Computed values

r²SCAN predicts that W4CuAgGa2 (Pm) has a ΔE_f of 0.20 eV/atom.
MACE-MPA-0 (machine-learned potential) gives Pt2AgNiSi4 (Pm) a ΔE_f of -0.34 eV/atom.
BLYP gives PdCu5 (P-62m) a ΔE_f of -0.05 eV/atom.
HSE06 gives Cd2AlIn3Se8 (R-3m) a ΔE_f of -0.72 eV/atom.
SevenNet-0 (machine-learned potential) predicts that KTi2NbO6 (C2/m) has a ΔE_f of -2.60 eV/atom.
rMS-RPBEl gives Ge5SnSe4Te2 (Pmm2) (remark: doubtful: it includes the strain energy of another functional's geometry) a ΔE_f of 0.06 eV/atom.
r²SCAN predicts that Ag2HgSiSTe3 (Cm) has a ΔE_f of -0.20 eV/atom.
MS-PBEl gives V2Ta4C3N3 (P3m1) a ΔE_f of -0.57 eV/atom.
r²SCAN predicts that Y4Ni2ZnGa (R-3m) has a ΔE_f of -0.41 eV/atom.
r²SCAN predicts that Sc3Sb2Se (Immm) has a ΔE_f of -1.37 eV/atom.
rVV10 gives ordered SnS0.5Se0.5 (R3m) a ΔE_f of -0.48 eV/atom.
SevenNet-l3i5 (machine-learned potential) predicts that AgCu2SbTe4 (I-42m) has a ΔE_f of -0.08 eV/atom.